{"compound": "BaSnS2", "space_group": "Pm", "method": "r²SCAN+SOC", "remark": "doubtful: it includes the strain energy of another functional's geometry", "enthalpy of formation [eV per atom]": -1.5}
{"compound": "Au3AgBi2", "space_group": "I4/mmm", "method": "r²SCAN", "DOS within ~0.2 eV of EF [states/eV per atom]": 0.411}